| Crystal | Space group | Case | Theory | Remark | Result |
|---|---|---|---|---|---|
| otherwise H-covered Si(110) | - | band of the symmetric Ge-H stretch of GeH3 bonded to Ge (one mode per cell) at the reacting site after the step GeH4(g) → GeH3* + H* (at two bonded surface atoms (bare Ge and bare Ge)), 1.3 nm² cell | rev-vdW-DF2 | the product may have lower forms | harmonic wavenumber 2032 cm-1 |
| Ge(111) with one F on each top Ge atom | - | etch step (*Ge)2GeF2 + Cl2(g) → (*Ge)GeClF2 + *GeCl (Cl2 breaking the Ge-Ge back bond; once the site has reacted with 1 F2), 1.25 nm² cell | r2SCAN+rVV10 | an adsorbed atom starts beneath the surface; other bonds change too | length of the new Ge-Cl bond in the product (shorter of two) 2.11 Å; length of the new Ge-Cl bond in the product (longer of two) 2.22 Å |
| Cl substituting for Al at the Σ5 (310)[001] symmetric tilt grain boundary in θ-CuAl2 | - | 1.1 solute atoms per nm² | r2SCAN meta-GGA | may include another fault beside the boundary | shortest Cl-Al distance 2.43 Å; Bader charge of the Cl solute -1.07 e; expansion normal to the boundary, relative to the clean one 0.01 Å |
| beta-SiC | - | Au incorporated on the Si sublattice, 3C polytype, charge 0, spin 3/2, about Td symmetry, nucleus: Si with 4 C at 1.85 to 1.89 Å, 3.12 Å from the atom with the most spin, mean of 12 alike | HSE06 hybrid DFT | the isotropic part lacks core polarization | principal ²⁹Si hyperfine value (smallest in size) 3.50 MHz; principal ²⁹Si hyperfine value (middle in size) 4.18 MHz; principal ²⁹Si hyperfine value (largest in size) 4.33 MHz |
| Pd at the (202̄1)[12̄10] symmetric tilt grain boundary of hcp Ru | - | one solute atom per 0.72 nm² | r2SCAN meta-GGA | this method missed its lab check | segregation energy from a substitutional site in bulk Ru (negative if bound) (most stable site) -0.58 eV |
| a-GaZnO (Ga:Zn = 1:2) | - | O atom (bonded to 1 Ga and 2 Zn; 2.54 Å from the defect) at an O vacancy (charge +2; the missing O was bonded to 1 Ga and 3 Zn; nearest metals Ga at 1.8 Å, Zn at 2.2 Å, Zn at 2.3 Å, Zn at 2.3 Å and Zn at 3.1 Å) | HSE06 on r2SCAN geometries | such values missed their lab check; a learned potential made the glass | quadrupole coupling C_Q of ¹⁷O 4.70 MHz |
| homogeneous gas-phase protolytic reaction between Nb(NH₂)₂F₃ and NH₃ producing Nb(NH₂)₃F₂ and HF | - | - | collision-limit rate theory on r2SCAN-D4//ωB97X-D3(BJ) | the same calculation in ωB97M-V missed its lab check on rates; no saddle was found, and the real rate may be far lower; a second search found a slower path, over a saddle | log10 of an upper bound on the rate constant in cm³ molecule⁻¹ s⁻¹ (100 °C, high-pressure limit) -22.7; log10 of an upper bound on the rate constant in cm³ molecule⁻¹ s⁻¹ (200 °C, high-pressure limit) -19.9; log10 of an upper bound on the rate constant in cm³ molecule⁻¹ s⁻¹ (300 °C, high-pressure limit) -18.0; log10 of an upper bound on the rate constant in cm³ molecule⁻¹ s⁻¹ (400 °C, high-pressure limit) -16.7 |
| the reaction Si2H6* + Cl* → SiH3SiH2* + HCl* on Ni-terminated δ-Ni2Si(100) (axes b < a < c) precovered with 5.7 Cl per nm² | - | 1.05 nm² cell | optB88-vdW//rev-vdW-DF2 | not checked against measurements; the layer rearranges into a higher form than its reference, and a lower one may exist; it may split as it lands; an adsorbed state may be short-lived; an adsorbate has partly split | reaction energy (each species adsorbed separately) 0.11 eV |
| gas-phase abstraction SiH(N(CH3)2)3 + Br → SiH(N(CH2)(CH3))(N(CH3)2)2 + HBr | - | - | r2SCAN-D4//ωB97X-D3(BJ) | - | reaction enthalpy at 298 K -3.1 kJ/mol |
| monoclinic HfO₂ | P2₁/c | La-W pair (La_{Hf}–W_{Hf}), charge -2, spin 3/2, about C1 symmetry, nucleus: Hf with 7 O at 2.03 to 2.27 Å, 3.35 Å from the atom with the most spin | HSE06 hybrid DFT | hardly checked against measurements for such a metal; the isotropic part lacks core polarization | isotropic ¹⁷⁷Hf hyperfine coupling a 5.75 MHz; axial ¹⁷⁷Hf hyperfine coupling b (A∥ = a + 2b) -0.22 MHz |
| CH2CH(CH)O adsorbed on Rh(100) | - | - | rev-vdW-DF2 | this method missed its lab check | formation energy (against CH4(g), H2O(g) and H2(g)) 3.00 eV |
| a-GaZnO (Ga:Zn = 1:1) | - | O atom (bonded to 1 Ga and 2 Zn; 3.72 Å from the defect) at interstitial H (charge +1; as a hydroxyl; nearest metals Zn at 2.3 Å, Ga at 2.3 Å, Zn at 2.4 Å, Ga at 2.6 Å and Ga at 2.6 Å) | LAK on r2SCAN geometries | such values missed their lab check; a learned potential made the glass | quadrupole coupling C_Q of ¹⁷O 5.00 MHz |
| GaN | - | Ir in an interstitial position, charge +2, spin 1/2, about Cs symmetry, nucleus: Ga with 4 N at 1.89 to 2.12 Å and 1 Ir at 2.54 Å, 2.54 Å from the atom with the most spin | DD-PBE0 on HSE06 geometries | this charge is never the stable one; the isotropic part lacks core polarization | isotropic ⁶⁹Ga hyperfine coupling a -48.9 MHz; axial ⁶⁹Ga hyperfine coupling b (A∥ = a + 2b) 1.66 MHz |
| AlMo₃ | Pm3̄n | vacancy-mediated Cd diffusion, on Mo's site, paired with a vacancy of Mo | PBEsol on r2SCAN geometries | not checked against measurements | solute-vacancy binding energy (positive if they attract) 1.58 eV |
| ZrSi₂ | Cmcm | C49 structure, axes c < a < b, in shear on (100) along [001], other stresses relaxed | r2SCAN meta-GGA | past the first instability in r2SCAN | lowest phonon frequency (over a small supercell's wavevectors without the translations, negative if imaginary, at 14% shear strain) -2.65 THz; lowest phonon frequency (over a small supercell's wavevectors without the translations, negative if imaginary, at 21% shear strain) -4.06 THz |
| HfN | Fm3̄m | vacancy-mediated Y diffusion, on Hf's site, paired with a vacancy of Hf | PBEsol on r2SCAN geometries | not checked against measurements | solute-vacancy binding energy (positive if they attract) 0.03 eV |
| amorphous In-Zn oxide (In:Zn = 2:1) | - | In atom (bonded to 5 O at 2.07 to 2.30 Å), defect-free, quenched sample 4 | r2SCAN with semicore states | such values missed their lab check, which had only other elements; a learned potential made the glass | quadrupole coupling C_Q of ¹¹⁵In 120 MHz |
| beta-Ga₂O₃ | C2/m | Li-S pair (Li_{Ga}–S_{O}), charge 0, on the Ga site with 4 O at 1.84 to 1.87 Å and the O site with 3 Ga at 1.84 to 1.94 Å, atom: O with 1 S at 1.73 Å, 1 Li at 1.88 Å and 1 Ga at 1.91 Å, 1.3 Å from the defect | r2SCAN ΔSCF | such values missed their lab check | core-level O 1s binding-energy shift (relative to the same site in the perfect crystal) 0.60 eV; core-level O 1s binding-energy shift (relative to the mean over O's sites in the perfect crystal) 0.72 eV; initial-state part of the O 1s shift (relative to the same site in the perfect crystal) 0.92 eV; final-state (screening) part of the O 1s shift (relative to the same site in the perfect crystal) -0.32 eV |
| interstitial O in amorphous InGaZnO₄ (cooling rate of 270 × 10¹² K/s) | - | at a site where it rests at charge 0 as a peroxide ion, with O bonded to Ga at 1.98 Å, Ga at 2.12 Å, and O bonded to In at 2.09 Å, In at 2.22 Å, Fermi level at the conduction band minimum, against ½O2 | HSE06 (relaxed in HSE06) | a learned potential made the glass; not checked against measurements, and a related check on crystals missed; one site in one model; includes a lasting rearrangement of the glass | formation energy (charge -2) -1.83 eV |
| an O vacancy near the interface of orthorhombic Hf0.5Zr0.5O2(100) on amorphous Al2O3 | - | 2.9 Å into the amorphous Al2O3 from interface 2, at a site bonded to 3 Al, Fermi level at the VBM of orthorhombic Hf0.5Zr0.5O2, against O2 molecules | HISS | one site in one model; not checked against measurements | formation energy (charge +1) 1.56 eV; formation energy (charge 0) 6.12 eV |
| Au solute at the bcc Mo Σ5 (001) twist grain boundary | - | one solute atom per 0.99 nm² | RPBE | only its sign in r2SCAN was checked against measurements | Rice-Wang change in the work of separation per solute atom (negative if embrittling) (solute left where the cleavage finds it) -1.41 eV |
| α-quartz SiO₂ | - | F-Zr pair (F_{O}–Zr_{Si}), charge 0, spin 1/2, about C1 symmetry, nucleus: O with 2 Si at 1.62 Å, 3.36 Å from the atom with the most spin | r2SCAN on HSE06 geometries | this charge is never the stable one; in a test radical the isotropic part was over 25% off the all-electron value | isotropic ¹⁷O hyperfine coupling a -113 MHz; axial ¹⁷O hyperfine coupling b (A∥ = a + 2b) -5.07 MHz |
| initial complex formed between NiCl₂ and PH₃ in the gas phase before protolytic cleavage to Ni(PH₂)Cl and HCl | - | triplet | ωB97X-D3(BJ) | - | entropy at 298 K and 1 bar relative to the separated reactants -115.2 J/(mol K); total Hirshfeld charge on the first reactant's atoms -0.31 e; net spin population on the first reactant's atoms 1.89 |
| subsurface interstitial N under the Cu(100) surface | - | the most weakly bound atom of an adsorbed layer of 5.1 N atoms/nm² (3 per cell), with the others left on the surface, most stable site up to 2.15 Å deep | rev-vdW-DF2 | this method missed its lab check on pure metals; reference state: metastable, as a structure with two adatoms bonded lies lower | energy relative to N on the surface 0.88 eV |